{"compound": "SrSnS2", "space_group": "Cm", "method": "LDA", "calculated minimum direct band gap [eV]": 0.511}
{"compound": "GaAl3As3Sb", "space_group": "P3m1", "method": "HSE06", "mean atomic volume [A^3/atom]": 24}
{"compound": "HfVAu4", "space_group": "P4/mmm", "system": "(110) slab, 9.8 Å thick film", "method": "r2SCAN", "remark": "doubtful", "workfunction [eV]": 4.6}
{"compound": "trivanadium heptoxide", "space_group": "Pmmn", "method": "HSE06+D3(BJ)", "calculated energy gap between occupied and unoccupied states [eV]": 1.889, "maximum spin magnetic moment on a single atom [μ_B]": 1.014}
{"compound": "Cs2KRhCl6", "space_group": "Fm-3m", "system": "neutral Cl vacancy, 40 atoms per supercell", "method": "r2SCAN+D3(BJ)", "cell spin magnetic moment [μ_B]": 1, "maximum spin magnetic moment on a single atom [μ_B]": 0.723}
{"compound": "BaAuSbTe3", "space_group": "P21/m", "system": "(010) slab, 6.7 Å thick film", "method": "r2SCAN", "calculated band-gap energy [eV]": 0.8}
{"compound": "MgScAu2", "system": "thin (110)-oriented layer, ca. 9 Å thick, outermost gold exchanged for copper", "method": "LDA", "electronic density of states near the Fermi level (within about 0.2 eV) [states/eV per atom]": 0.623}
{"compound": "Ta2VC2", "space_group": "R-3m", "system": "(11-20) slab, 9.2 Å thick film", "method": "HSE06", "calculated band-gap energy [eV]": 0.0}